{"compound": "Sn4S3Se", "space_group": "Pmmm", "method": "r²SCAN", "highest phonon frequency at q = 0 for the cell used in the calculation [1/cm]": 209.6}